Simulation summary

compound & symmetry & system & method & remark & result \\
\hline
Pb$_3$Sn$_2$S$_4$Se & I4mm & (100) slab, 6.2-Å-thick slab & HISS+SOC & doubtful: the cells may differ in a second way, such as a distortion that only some of them made, so their differences needn't come from the stated change & theoretical min. direct gap 1.186 eV \\
MgZnSe$_2$ & Cm & aluminum dopant on a zinc site (site 1 of 2), +0.8% biaxial strain in the (10-10) plane (cubic {211}), 1 in 8 substituted & PBEsol & - & theoretical widest DOS gap near the Fermi level E$_F$ 1.487 eV; theoretical occupied-unoccupied gap 0.000 eV \\
CaNi$_2$Ga & P6$_3$/mmc & (10-10) slab, 10.6-Å-thick slab & r2SCAN & doubtful & DOS near E$_F$ (about ±0.2 eV) 0.791 states/eV per atom \\
Sc$_3$AlN$_2$ & P6$_3$/mmc & - & OFR2 & - & DOS near E$_F$ (about ±0.4 eV) 0.347 states/eV per atom \\
AgTlS & Pnma & (010) slab, 4.3-Å-thick slab & HSE06 & - & electron affinity (EA) 2.23 eV \\
TiMo$_4$S$_8$Se$_2$ & Cm & 2D form, 1-layer & r2SCAN+D3(BJ) & - & average nearest-neighbor distance ⟨d$_{NN}$⟩ 2.416 Å; thickness t measured between outermost atomic centres 3.310 Å; lattice parameter along the a axis 3.220 Å; length of lattice vector b 28.07 Å \\
Ag$_5$Sn & Cmmm & (100) slab, 4.2-Å-thick slab & LDA (VWN) & - & DOS near E$_F$ (about ±0.2 eV) 0.370 states/eV per atom \\
TaNb$_{14}$Ir & Cmmm & - & r2SCAN+SOC & - & DOS near E$_F$ (about ±0.4 eV) 1.135 states/eV per atom \\